Computed values

A Zn atom (bonded to 4 O at 1.93 to 2.12 Å) in a-InGaZnO4 (cooling rate 270 K/ps) (sample 1, generated by quenching, no defect introduced) was studied in LAK on r2SCAN geometries (remark: such values missed their lab check; a learned potential made the glass), where its C_Q(⁶⁷Zn) equals 21.7 MHz.

An O atom (of a hydroxyl; neighbours In at 2.13 Å (which has 6 O), Ga at 2.20 Å (5 O), In at 2.25 Å (5 O); H at 0.972 Å; 0.97 Å from the defect) at interstitial H (charge +1; as a hydroxyl; nearest metals In at 2.8 Å, Ga at 2.9 Å, In at 2.9 Å, In at 3.1 Å and In at 3.1 Å) in amorphous indium-gallium oxide (3:1 In:Ga) (broadened by 1 eV, energy scale aligned to the experimental peak of ZnO) was studied in r2SCAN with half a core hole (remark: such values missed their lab check; a learned potential made the glass; includes a lasting rearrangement of the glass), where its O K-edge absorption onset at a cross section of 0.25 Mb equals 533.80 eV, its O K-edge absorption centroid position in the 528–548 eV window equals 539.83 eV, its oxygen K-edge absorption peak energy (1st of 3 peaks) equals 535.3 eV, its O K-edge absorption peak energy (2nd of 3 peaks) equals 538.7 eV and its O K-edge absorption peak energy (3rd of 3 peaks) equals 541.4 eV.

An In atom (bonded to 5 O; to 6 O without the defect; 3.92 Å from the defect) at interstitial H (charge -1; as a hydroxyl; nearest metals Zn at 2.4 Å, In at 2.5 Å, In at 2.6 Å, In at 2.9 Å and In at 3.1 Å) in amorphous In-Ga-Zn oxide (In:Ga:Zn = 5:1:3) was studied in LAK on r2SCAN geometries (remark: such values missed their lab check, which had only other elements; a learned potential made the glass; it may ionize in a larger cell; metals trap two of the electrons, and in HSE06 such forms are almost never as stable as charge +1; includes a lasting rearrangement of the glass), where its nuclear quadrupole interaction constant C_Q(¹¹⁵In) equals 167 MHz.

Within HSE06 (partly with r2SCAN force constants) + T-matrix and Boltzmann transport, Te at the Sb position in gallium antimonide-I (q = +1, defect density 1×10²⁰ cm⁻³, without phonon-carrier scattering) (remark: the same calculation in r2SCAN missed its lab check on dopants that give free carriers; the defect's scattering is probably a little low) is found to have a κph at T = 200 K of 55.6 W m-1 K-1, a κph at T = 400 K of 26.7 W m-1 K-1 and a κph at T = 600 K of 16.8 W m-1 K-1.

Within ωB97M-V/SMD//B3LYP-D4 with no outer waters, the aqueous half-reaction [RuF3(OH)2(H2O)]⁻ + H⁺ + e⁻ ⇌ [RuF3(OH)(H2O)2]⁻ (remark: this method missed its lab check; the method's mean absolute error on like measurements is 0.49 V) is found to have a standard reduction potential on the SHE scale of 0.68 V.

Within HSE06 on r2SCAN geometries, an O atom (bonded to 4 In at 2.12 to 2.56 Å) in amorphous indium gallium zinc oxide with an atomic ratio of In:Ga:Zn = 10:1:1 (sample 3, generated by quenching, no defect introduced) (remark: such values missed their lab check; a learned potential made the glass; the sign means little, as η is near 1) is found to have a ¹⁷O quadrupole coupling C_Q (eQV_zz/h) of -3.67 MHz.

Within optB88-vdW//r2SCAN+rVV10, the reaction SiMe3(OMe) → C4H11OSi* + H* (by C-H scission, on the surface's metal atoms; SiMe3(OMe) = methoxytrimethylsilane) on bare TiN(100) (1.16 nm² cell) (remark: not checked against measurements) is found to have a reaction energy to the adsorbed products, relative to the separated reactants of -0.58 eV.

A complex of substitutional Sn and substitutional Si in α-germanium (at the measured lattice, charge 0, C3v symmetry, local vibrational mode: the highest of 2, 2-fold degenerate) was studied in DFT (PBEsol), where its harmonic frequency calculated in the 64-atom host supercell with one k-point equals 388 cm^-1.